Simulation summary

At the G0W0 with the Bethe-Salpeter equation (from r2SCAN) level, AlTaO4 (space group C2/m, no. 12) shows an energy of the lowest-lying direct excitonic state at the G₀W₀+BSE level of 5.71 eV and a computed excitonic binding energy entering the optical bandgap of 1.35 eV.